{"formula": "VAl2Fe", "sg": "I-4m2", "xc": "SevenNet-0 (machine-learned potential)", "total-energy difference E − E(ordered I4/mmm) [meV/atom]": -47.04}
{"formula": "Ag1 Bi1 Sb2 Te4", "sg": "Cmmm", "xc": "MS-PBEl", "remark": "doubtful: it includes the strain energy of another functional's geometry", "total-energy difference E − E(ordered I4/mmm) [meV/atom]": -14.02}
{"formula": "Ac1 Na1 Pb2 S4", "sg": "Cccm", "xc": "GGA-PBEsol", "total-energy difference E − E(ordered I4/mmm) [meV/atom]": 22.16}
{"formula": "Sb1 Sc4 Te3", "sg": "Cmmm", "xc": "MACE-MPA-0 (machine-learned potential)", "total-energy difference E − E(ordered I4/mmm) [meV/atom]": -4.430}
{"formula": "Mo5 Nb1 Ti2", "sg": "P42/mmc", "xc": "SOGGA11", "remark": "doubtful: it includes the strain energy of another functional's geometry", "total-energy difference E − E(ordered I4/mmm) [meV/atom]": -0.930}
{"formula": "Al1 Nb1 W2", "sg": "I41/amd", "xc": "HSE12s", "remark": "doubtful: it includes the strain energy of another functional's geometry", "total-energy difference E − E(ordered I4/mmm) [meV/atom]": -21.49}
{"formula": "Al3 As4 In1", "sg": "Cmmm", "xc": "HSE", "remark": "doubtful: it includes the strain energy of another functional's geometry", "total-energy difference E − E(ordered I4/mmm) [meV/atom]": -12.86}
{"formula": "Hf1 O8 Ta3", "sg": "Cmmm", "xc": "HSE", "remark": "doubtful: it includes the strain energy of another functional's geometry", "total-energy difference E − E(ordered I4/mmm) [meV/atom]": -2.793}
{"formula": "Co2 Fe5 Ni1", "sg": "P4/mmm", "xc": "r²SCAN", "remark": "doubtful: it includes the strain energy of another functional's geometry", "total-energy difference E − E(ordered I4/mmm) [meV/atom]": -1.553}
{"formula": "Cu1 Ir3 Zn4", "sg": "Cmcm", "xc": "WC", "remark": "doubtful: it includes the strain energy of another functional's geometry", "total-energy difference E − E(ordered I4/mmm) [meV/atom]": -10.30}
{"formula": "Mo5 Ta1 Ti2", "sg": "P42/mmc", "xc": "LDA", "remark": "doubtful: it includes the strain energy of another functional's geometry", "total-energy difference E − E(ordered I4/mmm) [meV/atom]": 1.550}
{"formula": "Se3 Si1 Yb4", "sg": "P2/c", "xc": "HSE12s", "remark": "doubtful: it includes the strain energy of another functional's geometry", "total-energy difference E − E(ordered I4/mmm) [meV/atom]": -24.51}